Simulation summary

crystal  space group  system  method  remark  result
cubic PtAl  P213, No. 198  unsupported Ø 1.5 nm nanowire with [110] axial orientation, made, periodic Al42Pt42 cell of 84 atoms, current parallel to the wire, at 300 K  RPBE on rescaled r²SCAN geometries  not checked against measurements; functionals differ widely on its moments; the k-mesh may miscount a channel  conductance in the ballistic limit (Fermi energy shifted by -0.2 eV) 4.34 G₀; conductance in the ballistic limit (Fermi energy shifted by -0.1 eV) 3.91 G₀; conductance in the ballistic limit (Fermi energy shifted by +0.1 eV) 4.22 G₀; conductance in the ballistic limit (Fermi energy shifted by +0.2 eV) 3.29 G₀
cubic IrAl  Pm-3m, No. 221  unsupported Ø 0.57 nm nanowire with [110] axial orientation, made, periodic Al4Ir4 cell of 8 atoms, current parallel to the wire, at 300 K  PBEsol on rescaled r²SCAN geometries  not checked against measurements  conductance in the ballistic limit (Fermi energy shifted by -0.2 eV) 2.05 G₀; conductance in the ballistic limit (Fermi energy shifted by -0.1 eV) 1.11 G₀; conductance in the ballistic limit (Fermi energy shifted by +0.1 eV) 1.69 G₀; conductance in the ballistic limit (Fermi energy shifted by +0.2 eV) 3.70 G₀
cubic Nb  Im-3m, No. 229  unsupported Ø 0.49 nm nanowire with [111] axial orientation, made, longitudinal transport at 300 K, 3 atoms per period  PBEsol + non-self-consistent spin-orbit coupling on rescaled r²SCAN geometries  not checked against measurements; functionals differ widely on its moments  ballistic conductance 4.46 G₀; ballistic conductance per unit area 1.85 ×10¹⁵ S/m²; area-normalized ballistic conductance relative to bulk 0.965; σ/σ_bulk in the constant relaxation time approximation with τ = τ_bulk 0.773
cubic RhSi  P213, No. 198  unsupported Ø 1.06 nm nanowire with [100] axial orientation, made, periodic Rh16Si16 cell of 32 atoms, current parallel to the wire, at 300 K  r2SCAN  not checked against measurements  conductance in the ballistic limit (Fermi energy shifted by -0.2 eV) 2.60 G₀; conductance in the ballistic limit (Fermi energy shifted by -0.1 eV) 2.51 G₀; conductance in the ballistic limit (Fermi energy shifted by +0.1 eV) 2.33 G₀; conductance in the ballistic limit (Fermi energy shifted by +0.2 eV) 2.13 G₀
orthorhombic NiSi  Pnma, No. 62  unsupported Ø 0.77 nm nanowire with [100] axial orientation, made, periodic Ni10Si10 cell of 20 atoms, current parallel to the wire, at 300 K  r2SCAN  not checked against measurements; partly reconstructed from the ideal cut  ballistic conductance 2.40 G₀; ballistic conductance per unit area 0.401 ×10¹⁵ S/m²; area-normalized ballistic conductance relative to bulk 0.619; σ/σ_bulk in the constant relaxation time approximation with τ = τ_bulk 0.188
cubic Mo  Im-3m, No. 229  unsupported Ø 1.69 nm nanowire with [100] axial orientation, made, longitudinal transport at 300 K, 45 atoms per period  r2SCAN  not checked against measurements  conductance in the ballistic limit (Fermi energy shifted by -0.2 eV) 27.5 G₀; conductance in the ballistic limit (Fermi energy shifted by -0.1 eV) 30.5 G₀; conductance in the ballistic limit (Fermi energy shifted by +0.1 eV) 30.7 G₀; conductance in the ballistic limit (Fermi energy shifted by +0.2 eV) 30.7 G₀
TiN  Fm-3m  free-standing 0.48 nm diameter [100] nanowire, 8 atoms per repeat, as Ti4N4, 300 K, current along the wire  PBEsol on rescaled r²SCAN geometries  not checked against measurements  ballistic conductance 3.00 G₀; ballistic conductance per unit area 1.31 ×10¹⁵ S/m²; area-normalized ballistic conductance relative to bulk 1.16; σ/σ_bulk in the constant relaxation time approximation with τ = τ_bulk 0.988
Al  Fm-3m  free-standing 1.28 nm diameter [110] nanowire, 23 atoms per repeat, 300 K, current along the wire  PBEsol on rescaled r²SCAN geometries  not checked against measurements  conductance in the ballistic limit (Fermi energy shifted by -0.2 eV) 24.3 G₀; conductance in the ballistic limit (Fermi energy shifted by -0.1 eV) 23.7 G₀; conductance in the ballistic limit (Fermi energy shifted by +0.1 eV) 26.4 G₀; conductance in the ballistic limit (Fermi energy shifted by +0.2 eV) 26.0 G₀